Simulation summary

AlPd2Ti2Sb (I-42d) was studied in DFT-r2SCAN, where its avg. Bader vol. (Ti) equals 11.4 Å3, its avg. Bader vol. (Pd) equals 26.6 Å3, its avg. Bader vol. (Al) equals 10.2 Å3 and its avg. Bader vol. (Sb) equals 25.7 Å3.
Within DFT-r2SCAN, In4Co2Zr4Mg (P2/m) is found to have an avg. Bader vol. (Mg) of 9.1 Å3, an avg. Bader vol. (Zr) of 16.8 Å3, an avg. Bader vol. (Co) of 17.2 Å3 and an avg. Bader vol. (In) of 28.3 Å3.
Within r²SCAN+U+rVV10, MnErCsCl6 (P312) is found to have an avg. Bader vol. (Cs) of 39.0 Å3, an avg. Bader vol. (Er) of 14.2 Å3, an avg. Bader vol. (Mn) of 11.3 Å3 and an avg. Bader vol. (Cl) of 33.4 Å3.
C11H10O2 (P-1) was studied in r²SCAN+rVV10, where its avg. Bader vol. (C) equals 9.5 Å3, its avg. Bader vol. (H) equals 6.7 Å3 and its avg. Bader vol. (O) equals 16.7 Å3.
La4Sb3S (P2/c) was studied in r²SCAN+rVV10, where its avg. Bader vol. (La) equals 24.2 Å3, its avg. Bader vol. (Sb) equals 43.3 Å3 and its avg. Bader vol. (S) equals 32.8 Å3.
Within r²SCAN+rVV10, Cs3Ce3PuSe8 (R-3m) is found to have an avg. Bader vol. (Cs) of 39.0 Å3, an avg. Bader vol. (Ce) of 20.9 Å3, an avg. Bader vol. (Pu) of 21.6 Å3 and an avg. Bader vol. (Se) of 39.4 Å3.
Within r²SCAN+rVV10, C14H10N2O5Zn (P2/c) is found to have an avg. Bader vol. (N) of 14.1 Å3, an avg. Bader vol. (H) of 5.4 Å3, an avg. Bader vol. (Zn) of 9.8 Å3, an avg. Bader vol. (C) of 9.9 Å3 and an avg. Bader vol. (O) of 15.8 Å3.
Within DFT-r2SCAN, Ca3Ga2Sn2 (C2/m) is found to have an avg. Bader vol. (Ca) of 15.7 Å3, an avg. Bader vol. (Ga) of 28.1 Å3 and an avg. Bader vol. (Sn) of 42.9 Å3.
Within r²SCAN+rVV10, Ge3SbTe6 (P2_1/m) is found to have an avg. Bader vol. (Ge) of 20.2 Å3, an avg. Bader vol. (Sb) of 28.2 Å3 and an avg. Bader vol. (Te) of 34.8 Å3.
Ru2RaXe5F22 (Fmmm) was studied in DFT-r2SCAN, where its avg. Bader vol. (Ra) equals 26.0 Å3, its avg. Bader vol. (Ru) equals 9.3 Å3, its avg. Bader vol. (Xe) equals 34.3 Å3 and its avg. Bader vol. (F) equals 16.0 Å3.
NiDyGe3 (Cmmm) was studied in DFT-r2SCAN, where its avg. Bader vol. (Dy) equals 16.6 Å3, its avg. Bader vol. (Ni) equals 14.0 Å3 and its avg. Bader vol. (Ge) equals 19.4 Å3.
Within r²SCAN+rVV10, Cd2Tl3Cl7 (Pbam) is found to have an avg. Bader vol. (Tl) of 29.6 Å3, an avg. Bader vol. (Cd) of 17.9 Å3 and an avg. Bader vol. (Cl) of 29.9 Å3.
Within DFT-r2SCAN, NbCoNiB2 (I-4m2) is found to have an avg. Bader vol. (Nb) of 11.6 Å3, an avg. Bader vol. (Co) of 9.8 Å3, an avg. Bader vol. (Ni) of 9.8 Å3 and an avg. Bader vol. (B) of 8.3 Å3.
Within r²SCAN+rVV10, C7H3NO4Pb (P21/c) is found to have an avg. Bader vol. (Pb) of 21.9 Å3, an avg. Bader vol. (C) of 8.7 Å3, an avg. Bader vol. (O) of 15.9 Å3, an avg. Bader vol. (N) of 14.8 Å3 and an avg. Bader vol. (H) of 6.3 Å3.
Within r²SCAN+rVV10, AlPtSe4 (P2/m) is found to have an avg. Bader vol. (Pt) of 17.6 Å3, an avg. Bader vol. (Al) of 5.5 Å3 and an avg. Bader vol. (Se) of 26.9 Å3.
Within DFT-r2SCAN, SnAgScCa (F-43m) is found to have an avg. Bader vol. (Ca) of 13.7 Å3, an avg. Bader vol. (Sc) of 13.9 Å3, an avg. Bader vol. (Ag) of 29.0 Å3 and an avg. Bader vol. (Sn) of 37.5 Å3.
Within DFT-r2SCAN, TlCdLa (P6_3/mmc) is found to have an avg. Bader vol. (La) of 25.5 Å3, an avg. Bader vol. (Cd) of 26.2 Å3 and an avg. Bader vol. (Tl) of 33.2 Å3.
Within DFT-r2SCAN, Ba2Mg5Zn3 (Ibam) is found to have an avg. Bader vol. (Ba) of 31.1 Å3, an avg. Bader vol. (Mg) of 17.2 Å3 and an avg. Bader vol. (Zn) of 42.6 Å3.
Ni7Sr2 (R-3m) was studied in DFT-r2SCAN, where its avg. Bader vol. (Sr) equals 16.3 Å3 and its avg. Bader vol. (Ni) equals 14.6 Å3.
Within r²SCAN+rVV10, ZrI5 (P-1) is found to have an avg. Bader vol. (Zr) of 14.6 Å3 and an avg. Bader vol. (I) of 46.9 Å3.
Within r²SCAN+rVV10, AuAsSe (P2_1/c) is found to have an avg. Bader vol. (Au) of 23.1 Å3, an avg. Bader vol. (As) of 22.0 Å3 and an avg. Bader vol. (Se) of 25.1 Å3.
Within DFT-r2SCAN, Ca5Ti2N6 (C2/c) is found to have an avg. Bader vol. (Ca) of 13.6 Å3, an avg. Bader vol. (Ti) of 8.8 Å3 and an avg. Bader vol. (N) of 20.3 Å3.
Co3Pt (C2/m) was studied in DFT-r2SCAN, where its avg. Bader vol. (Co) equals 10.6 Å3 and its avg. Bader vol. (Pt) equals 16.8 Å3.
AgCl3 (R-3m) was studied in r²SCAN+rVV10, where its avg. Bader vol. (Ag) equals 18.8 Å3 and its avg. Bader vol. (Cl) equals 27.5 Å3.